Computed values

| compound | case | theory | remark | iridium vacancy migration barrier in the [-101] direction [eV] | iridium vacancy migration barrier in the [1-21] direction [eV] | Ir self-interstitial migration energy along [-101] [eV] | Ir self-interstitial migration energy along [1-21] [eV] |
|---|---|---|---|---|---|---|---|
| Ir self-diffusion along the coincidence interface of Ir(111) with Ti(0001) | matched at 16:13 surface cells, rotated by 13.9°, Ti strained by 2.7% and 2.7% | RPBE | the same calculation in r2SCAN missed its lab check; an idealized interface; metastable, as the host can rebuild around the defect; the interface's composition is only metastable; a lower structure of the clean boundary exists | 1.93 | 1.93 | 0.91 | 0.91 |